Within HSE06@PBE, Mg2OsH6 (Fm-3m) is found to have a calculated lowest direct bandgap of 4.628 eV.